Computed values

dicobalt hexacarbonyl tert-butylacetylene adsorbed on hydroxylated hexagonal La2O3(0001), with 10.0 OH per nm², not dissociated, surface concentration 0.83E14 cm-2 by RPBE-D3//r²SCAN+rVV10 (remark: not checked against measurements; one of several forms of this termination; the surface is metastable, as it has a lower form; a bond of the surface opens) -> binding energy to the surface (negative if bound) -1.23 eV
bare (110)-oriented molybdenum surface, ordered monolayer of the phosphonic acid C7H9O3P (R-PO(OH)2 → RPO3H* + ½ H2, R = benzyl) by rev-vdW-DF2 (remark: this kind of calculation missed its lab check) -> surface coverage that minimizes the energy per molecule (out of 3.58, 4.09 and 4.77) 4.09 molecules/nm²
InAs (110) surface, otherwise clean, reaction AsH2* → AsH* + H* (decomposition of an adsorbed fragment; the group's H moves to a surface As atom that is three or more bonds from its site) at two bonded surface atoms (In-AsH2 and As-H), 1.57 nm² supercell by rev-vdW-DF2//r²SCAN+rVV10 (remark: r2SCAN+rVV10 missed its lab check on barriers; a higher saddle may lie on the way; the surface rearranged as it relaxed) -> reaction barrier 1.09 eV, reverse barrier 0.30 eV
H2O2-mediated Sn–O bond scission in the SnO2 model cluster SnF3-OSn(OH)3 in water without cleavage of the etchant's O–O bond, 3 additional explicit waters, etchant concentration 1 mol/L, via initial coordination of the entering group to the metal by ωB97M-V/SMD//B3LYP-D4 (remark: this method missed its lab check; includes the metal's uptake of water; the metal may hold too few waters; forms with a further bridge, which can be much lower, were left out) -> electronic energy of the reactant complex relative to the isolated reactants -223.2 kJ mol⁻¹, electronic energy of the first transition state (Sn-O bond formation) relative to the separated reactants -193.9 kJ mol⁻¹, ΔE_elec(separated reactants → IM1, bond unbroken, new metal-bound group other than H2O) -209.7 kJ mol⁻¹, ΔE_elec of transition state TS2 (2-fold H transfer) vs. separated reactants -173.2 kJ mol⁻¹, ΔE_elec (separated reactants → Int2, bond intact, new metal-bound group other than H2O) -240.8 kJ mol⁻¹, electronic energy of the third saddle point (Sn-O breaking) relative to the separated-reactant limit -172.5 kJ mol⁻¹
wurtzite AlN (P63mc), Co on Al's site, charge -1, spin 3/2, about C3v symmetry, nucleus: Al with 4 N at 1.84 to 1.91 Å, 3.11 Å from the atom with the most spin, mean of 6 alike by r²SCAN on HSE06 geometries -> e²qQ/h of ²⁷Al -4.49 MHz, spin density integrated over the atom's Voronoi cell 0.007 electrons
a-Ga-Zn-O (cation ratio Ga:Zn = 2:1), O atom (bonded to 2 Ga and 1 Zn; 3.83 Å from the defect) at interstitial H (charge -1; as a hydroxyl; nearest metals Ga at 2.4 Å, Ga at 2.6 Å, Ga at 2.9 Å, Zn at 3.0 Å and Ga at 3.1 Å) by HSE06 on r²SCAN geometries (remark: such values missed their lab check; a learned potential made the glass; metals trap two of the electrons) -> ¹⁷O quadrupole coupling C_Q (eQV_zz/h) 5.74 MHz
CH3CO(ads) → CH2CO(ads) + H(ads) on the Pt(111) surface by harmonic transition-state theory on rev-vdW-DF2 (remark: this method missed its lab check on barriers) -> log10 k_fwd (s⁻¹) at 200 °C 4.1, log10 k_fwd (s⁻¹) at 300 °C 5.7, log10 k_fwd (s⁻¹) at 400 °C 6.8, log10 of the reverse rate coefficient in s⁻¹ per surface site at 300 °C, for unit coverages of the reacting species 4.8
fluorine-on-oxygen substitutional defect in amorphous indium-gallium-zinc oxide (In:Ga:Zn molar ratio of 2:3:1), at an O position whose bonds measured 1.84 and 1.85 Å to Ga and 2.16 Å to In before the defect was introduced by HSE06 (relaxed in HSE06) (remark: a learned potential made the glass; not checked against measurements; one site in one model) -> Fermi level, counted upwards from the conduction band minimum, at which the ion takes two electrons and parts into a neutral O vacancy and a distant ion (charge +1) 0.40 eV
SiC(CH3)(NCH3)2* → Me-amd* + Si* on the Ni(111) surface, Me-amd: N,N'-dimethylacetamidinate by rev-vdW-DF2 (remark: not checked against measurements) -> ΔE_r (each adsorbed species calculated separately) -1.57 eV
interstitial O in amorphous In-Ga-Zn oxide (In:Ga:Zn = 3:1:2), at a site where it rests at charge 0 as a peroxide ion, with O bonded to Zn at 1.93 Å, In at 2.44 Å, and O bonded to In at 2.27 Å, In at 2.31 Å, In at 2.32 Å, Fermi level at the conduction band minimum, against ½O2 by HSE06 (relaxed in HSE06) (remark: a learned potential made the glass; not checked against measurements, and a related check on crystals missed; one site in one model; includes a lasting rearrangement of the glass) -> E^f (q = -2) -1.05 eV
elementary step Al(CH3)Cl2* → Al(CH3)Cl* + Cl* on the Al/Cu-terminated θ-CuAl2(101) surface by harmonic transition-state theory on rev-vdW-DF2 (remark: this method missed its lab check on barriers) -> log10 k_fwd (s⁻¹) at 200 °C 12.4, log10 k_fwd (s⁻¹) at 300 °C 12.5, log10 k_fwd (s⁻¹) at 400 °C 12.6, log10 of the reverse rate coefficient in s⁻¹ per surface site at 300 °C, for unit coverages of the reacting species 12.4, log₁₀ of the surface reaction probability per collision from the gas phase at 300 °C 0.0
Al vacancy near the interface of pseudomorphic Al0.5Ga0.5N on GaN(0001), 1.0 Å into Al0.5Ga0.5N from interface 2, the N-polarity (000-1) surface of GaN adjoining Al0.5Ga0.5N, 4 N first neighbours by hybrid DFT (HSE06) (remark: one site in one model; this method missed its lab check) -> (0/-1) charge transition level above the VBM of GaN 1.30 eV, E_C − E_t (0/-1, GaN) 1.92 eV, (0/-1) charge transition level above the VBM of Al0.5Ga0.5N 1.66 eV, E_C − E_t (0/-1, Al0.5Ga0.5N) 2.49 eV, (-1/-2) charge transition level above the VBM of GaN 1.73 eV, E_C − E_t (-1/-2, GaN) 1.48 eV
trigonal tin disulfide (SnS2) (P-3m1, No. 164), 1T polytype, uniaxial tension along [2-1-10], all other stress components relaxed by r²SCAN+rVV10 (remark: past the first instability in r2SCAN+rVV10) -> transverse strain ε_⊥ orthogonal to [01-10] and the load under an applied tensile strain of 32.5% -12.7 %, transverse strain ε_⊥ orthogonal to [01-10] and the load under an applied tensile strain of 35% -14.0 %
regular Si-Si bond with added H and OH near the interface of Si4O5N2 on Si(001), 0.1 Å into the a-Si4O5N2 from interface 2 by TASK (remark: one site in one model; shallow levels aren't counted; a lower structure may be missing; its depth differs with its charge) -> stable charge q for E_V ≤ E_F ≤ E_C of Si 0.00 e
tetragonal (P42/nmc) Hf0.25Zr0.75O2 with Ba on 3.12% of the cation sites and compensating vacancies on 1.56% of the O sites, stress-free, one quasi-random Zr24Hf7BaO63 cell by DFT (r2SCAN) (remark: the same calculation in r2SCAN+rVV10 missed its lab check; the tetragonal cell is distorted, and is tetragonal only on average) -> average low-frequency dielectric constant at constant strain 43.1, minimum principal value of the static relative permittivity tensor at fixed strain 24.1, intermediate principal value of the clamped static dielectric tensor 47.4, largest principal low-frequency dielectric constant, clamped (fixed strain) 57.7
sinoite (disilicon dinitride oxide), substitutional Mn on the Si site, charge -1, spin 2, about C1 symmetry, nucleus: Mn with 1 O at 1.81 Å and 3 N at 1.87 to 1.96 Å, part of the defect and with the most spin by hybrid DFT (HSE06) -> spin density integrated over the atom's Voronoi cell 3.683 electrons, s-projected spin magnetization within the atom's PAW sphere 0.021 electrons, spin-up minus spin-down p occupation in the atom's PAW sphere 0.058 electrons, d-orbital spin population in the atom's PAW sphere 3.541 electrons
one Ge interstitial in carbon-doped oxide (SiCOH) with a methyl-to-Si ratio of 1/3, defect charge +2, E_F at mid-gap, mean over cells (lowest-energy site in each) by r²SCAN+rVV10 on r²SCAN geometries (remark: not checked against measurements; the glass is a bond-switching model) -> E_sol vs. bulk Ge 4.37 eV, formation energy with μ_Ge set to the energy of an isolated Ge atom 0.31 eV
Ru(0001) with no preadsorbed species, band of the W-C stretch of C bonded to O and W (mixed with the skeletal bend at C bonded to O and Ru; 2 modes per cell) at the reacting site after the step W(CO)5* → W(CO)4* + CO* (earlier: W(CO)6 dissociates at its bond to CO), 1.0 nm² surface cell by rev-vdW-DF2 (remark: the product may have lower forms) -> average interatomic distance in the bonds that stretch 2.035 angstrom
orthorhombic Hf0.5Zr0.5O2(100) on amorphous Al2O3, O atom (bonded to 2 Al at 1.85 to 1.94 Å, 1 Hf at 2.32 Å and 1 Zr at 2.34 Å; 2.4 Å from the defect's centre; 0.3 Å into the amorphous Al2O3 from the interface) at an O vacancy (charge -1; spin moment 1 μB; at the interface) in a stack by PBEsol ΔSCF on HSE06 geometries (remark: atoms' shifts narrowly missed their lab check; one small model of the interface; the alloy is an ordered stand-in) -> initial-state contribution to the O 1s core-level shift relative to the same atom without the defect -0.02 eV, final-state term of ΔE_B(O 1s) relative to the same atom in the defect-free model -0.18 eV
2H-MoS2 (P63/mmc), C on S's site next to N on S's site, 2H polytype, at the measured lattice, charge -1, C3v symmetry, local vibrational mode: the highest of 4, 2-fold degenerate by DFT-PBEsol -> harmonic frequency ω 719 1/cm
a-InGaZnO4, In atom (bonded to 5 O; 3.42 Å from the defect) at an O vacancy holding one H (charge -1; as H on metal; the missing O was bonded to 2 Ga and 1 Zn; nearest metals Ga at 1.4 Å, Zn at 1.9 Å, Ga at 2.3 Å, Ga at 3.0 Å and Zn at 3.4 Å) by DFT (r2SCAN) (remark: such values missed their lab check, which had only other elements; a learned potential made the glass; it may ionize in a larger cell; metals trap two of the electrons, and in HSE06 such forms are almost never as stable as charge +1) -> ¹¹⁵In quadrupolar coupling constant C_Q 143 MHz, EFG asymmetry parameter η 0.44
gaseous Sc(vinyl)3, name: trivinylscandium by ωB97M-V//ωB97X-D3(BJ) -> C 2p character of the vertically ionized orbital 64 %, Sc 3d character of the vertically ionized orbital 12 %, H 1s character of the vertically ionized orbital 10 %, C 2s character of the vertically ionized orbital 9 %, root-mean-square (RMS) radius of the orbital from which the electron is removed in vertical ionization 1.8 angstrom
bare non-crystalline Al2O3, one impact of a neutral 35 eV Ar atom, θ = 0° from the surface normal, impact parameter b = 0.79 Å (O, depth 0.6 Å) and 0.88 Å (Al, depth 1.2 Å), T_slab = 0 K, depth = 0 at the topmost host atom, negative above by r²SCAN molecular dynamics (remark: one trajectory, not a mean; a learned potential made the glass) -> ΔE_pot at 232.9 fs 12.53 eV
bixbyite In2O3 (Ia-3), B on In's site, C2-symmetric In site, charge +2, B relaxed off the site by hybrid DFT (HSE06) -> on-site spring constant k_min of boron in the most compliant direction 20.3 eV/Å², intermediate principal value of the onsite force-constant tensor Φ_ii of the boron atom 28.5 eV/Å², largest eigenvalue of the on-site force-constant matrix of B 32.9 eV/Å²
Ti substituting for Hf at the (110) twin boundary in monoclinic HfO2, charge 0, one solute atom per 1.15 nm² by DD-PBE0 (remark: not checked against measurements; the cut leaves faces that lie above the crystal's plain ones) -> Rice-Wang embrittlement energy per solute atom, signed negative for embrittlers and positive for cohesion enhancers, solute at its lowest-energy site on either fracture surface -0.48 eV
gaseous V(NHMe)4, name: tetrakis(methylamido)vanadium by binary-encounter-Bethe (BEB) theory on G0W0 levels//ωB97X-D3(BJ) (remark: not checked against measurements) -> total electron-impact ionization cross section at 50 eV 27.2 Å², total electron-impact ionization cross section at 70 eV 28.7 Å², total electron-impact ionization cross section at 100 eV 28.0 Å², total electron-impact ionization cross section at 200 eV 22.4 Å², total electron-impact ionization cross section at 500 eV 13.2 Å², total electron-impact ionization cross section at 1000 eV 8.03 Å²
monoclinic gallium oxide, substitutional Sb on the Ga site, Ga site, CN = 6 (O), d_avg = 2.00 Å, M = 0 μB (q = +2), 1 μB (q = +1) by DFT (r2SCAN) (remark: one charge is never the lowest (negative U); the host also self-traps holes; such values missed their lab check) -> 0 K emission peak width (FWHM) for capture of a VBM hole by the +1 charge state 0.64 eV
clean rutile SnO2(110) surface, ligand transfer O* + Htfac → O-H* + tfac* (tfac = trifluoroacetylacetonate), which hands tfac to a top Sn atom (originally bonded to 5 O), 1.29 nm² supercell by RPBE//r²SCAN+rVV10 (remark: not checked against measurements; sensitive to the slab's thickness) -> adsorption energy before reaction (negative if bound) 0.11 eV, E(product) − E(separated reactants) -0.95 eV
one adsorbed Fe atom on an Re(0001) substrate by RPBE (remark: the same calculation in r2SCAN+rVV10 missed its lab check on barriers) -> lowest hopping diffusion barrier 0.216 eV
F_O in amorphous In-Ga oxide (In:Ga = 1:2), O site originally coordinated by Ga (1.78 Å) and two In (2.05 and 2.12 Å) by HSE06 (relaxed in HSE06) (remark: a learned potential made the glass; not checked against measurements; one site in one model) -> Fermi level, counted upwards from the conduction band minimum, at which the ion takes two electrons and parts into a neutral O vacancy and a distant ion (charge +1) 0.21 eV
bare (100)-oriented copper surface, As atom (bonded to 3 H, and to Cu of the surface) of intact adsorbed AsH3, surface coverage 0.99 nm⁻² by PBEsol ΔSCF on r²SCAN+rVV10 geometries (remark: its lab check passed, but had no case like this; its calibration, in a metal, may not carry over) -> As 3d5/2 BE (vs. E_F, one-point calibration to experiment) 42.68 eV
slab of Si(110) whose top-layer atoms are each capped with one H, etch step (*Si)(*SiH)2SiH + F2(g) → (*Si)(*SiH)2SiF + HF(g) (F2 replacing H), cell area 1.25 nm² by r²SCAN+rVV10 (remark: its k-points omit Γ, so the gap may be too wide) -> energy of the highest occupied state of the initial slab, referenced to vacuum -5.31 eV, position of the slab's lowest empty level prior to reaction, with the vacuum level set to zero -3.23 eV, vacuum-aligned highest occupied level of the product slab, free of gaseous products -5.45 eV, slab LUMO energy vs. vacuum after reaction, with any gas-phase product removed -3.37 eV